Computed values

Formula & Symmetry & Functional & Equilibrium volume V$_{0}$ from ML force field relaxation only (no DFT relaxation) [Å3/atom] & ΔE$_{f}$ with both energy and relaxation from an ML potential instead of DFT [eV per atom] & MLP-predicted formation energy with respect to competing phases for a structure relaxed by the MLP only, without DFT [meV per atom] \\
\hline
NiK$_{5}$OTe$_{2}$ & No. 4 & a learned potential, on a structure that the potential relaxed and DFT didn't & 33.25 & -1.127 & 36 \\
KNaTl4S3 & Cm & a learned potential, on a structure that the potential relaxed and DFT didn't & 28.25 & -0.610 & 35 \\